Simulation summary

Nb3 Ni8 (C2/m) / MACE-MPA-0 (machine-learned potential) / formation energy -0.3 eV per atom
(1 0 0)-oriented ordered AlP0.4As0.6 surface (I-4m2), 7.9 Å thin film / GGA-PBEsol / ionization potential 5.5 eV
AgAuIn2O4 (P-6m2), (11-20) surface, 6.6 Å film / PBE+D3 / work function 4.6 eV
TaNbS2Se2 (C2/m) / PBE+D3(BJ) / density of states within about 0.2 eV of the Fermi level 0.514 states/eV per atom
ordered YTa0.5Nb0.5O4 (C2), neutral Y vacancy (VY) (site 2 of 2), vs. pure elements, 24 atoms/cell / MACE-MPA-0 (machine-learned potential) / formation energy 12.5 eV
KF (Fm-3m), (001) surface, 10.8 Å film / PBE+D3 / ionization potential 5.9 eV [experimental value: KF (Fm-3m): ionisation energy 10.44 eV (photoelectric threshold)]
Mo1 Re1 S8 Sn2 (Pmm2), neutral S interstitial (S(i)), vs. pure elements, 24 atoms/cell / rev-vdW-DF2 / formation energy 0.7 eV
ordered Ta0.5Nb0.5P (Pc) / PET-OMat-S (machine-learned potential) / bulk modulus 198 GPa
Al1 Cu1 Ta2 (Pmmm) / GGA-PBEsol / lattice constant a 2.814 Å / lattice constant b 3.977 Å / lattice constant c 5.532 Å
B1 Co1 Re1, (100) surface slab, ~8 Å thick, outermost Co replaced by Au / GGA-PBEsol / work function 5.4 eV
PbF2 (Fm-3m), O substituting for F, 1 in 16 / GGA-PBEsol / lattice constant a 5.868 Å / mean distance from the doped site to its 4 nearest neighbours 2.463 Å / change in volume per atom -1.168 %
Sb2O2BrI (P4mm), sheet, 1 layer / PBE+D3(BJ) / mean distance to the nearest neighbour 2.584 Å / height between the outermost atoms 5.850 Å / lattice constant a 3.840 Å
Cd1 Hg2 S2 Sn1 Te2 (P4/mmm) / r²SCAN (remark: doubtful: it includes the strain energy of another functional's geometry) / energy of mixing from CdSnHg2Te4 and CdSnHg2S4 in the P4/mmm structure 29.37 meV/atom
ordered W0.5Mo0.5SSe (P3m1), neutral Se antisite on the Mo site (SeMo), in-plane strain: -1.5% biaxial, plane: (0001), cell size: 24 atoms, μ_i = μ_i(pure element) / r²SCAN (remark: doubtful: it includes the strain energy of another functional's geometry) / formation energy 6.7 eV
(1 1 0)-oriented Al1 Cu1 Ni2 surface (Pmm2), 4.2 Å thin film / GGA-PBEsol / work function 4.9 eV
Pb2PF (R-3m) / GGA-PBEsol / density of states within about 0.2 eV of the Fermi level 0.038 states/eV per atom
ordered Sc0.5In0.5N (R-3m), C incorporated on the N sublattice (CN), 1 out of 14 / GGA-PBEsol / lattice constant a 3.264 Å / lattice constant c 15.57 Å / mean distance from the doped site to its 6 nearest neighbours 2.290 Å / change in volume per atom 0.782 %
(0 1 0)-oriented Bi1 Sb1 Se3 surface (Cc), 11.2 Å thin film / GGA-PBE / calculated smallest direct gap 0.936 eV
Ce1 O8 Zr3 (Amm2) / GGA-PBEsol / lattice constant a 3.651 Å / lattice constant b 7.269 Å / lattice constant c 10.46 Å
zinc-blende scandium nitride / HSE06 / calculated smallest direct gap 3.655 eV [experimental value: ScN (rock-salt, Fm-3m): smallest direct gap 2.1 eV]
(0 1 0)-oriented ordered Mg0.25Cd0.25Zn0.5O surface (Cm), 8.4 Å thin film / MACE-MPA-0 (machine-learned potential) / surface energy 0.9 J/m²
ordered Mo0.25W0.75Se3 (P4) / PBE+D3(BJ) (remark: doubtful: the gap is so narrow that the bands may be inverted) / mean electron effective mass 0.32 electron masses
VSb2 (vanadium diantimonide) (I4/mcm), (1 0 1) surface, 10.5 Å thin film / r²SCAN / work function 4.2 eV
Ge1 O16 Pb1 Si4 Sn2 (Cm) / HSE06@PBE / calculated band gap 3.4 eV